DFT results

Q: What does DFT-r2SCAN give for a (01-12)-oriented surface of neodymium oxide (Nd2O3) (R-3c)?
A: The surface energy σ is 1.0 J/m².

Q: What does RPBE give for a (103)-oriented surface of In3Ni (I4/mmm) (no spin)?
A: The surface energy σ is 0.5 J/m².